DFT results

When conduction-band electrons in B2Ba3O12Ti3 in P-62m is calculated with r2SCAN+SOC, the thermopower at room temperature for a doping level of 1e+18 cm⁻³ is -546 μV K⁻¹, the thermopower at room temperature for a doping level of 1e+19 cm⁻³ is -350 μV K⁻¹, the thermopower at room temperature for a doping level of 1e+20 cm⁻³ is -172 μV K⁻¹ and the thermopower at room temperature for a doping level of 1e+21 cm⁻³ is -45 μV K⁻¹.
We ran r²SCAN on zinc sulphide (ZnS) in P3m1 (absolute temperature 600 K) and found that its frequency ω at which the normalized cumulative κL reaches 50% is 61 cm-1 and its frequency ω at which the normalized cumulative κL reaches 90% is 117 cm-1.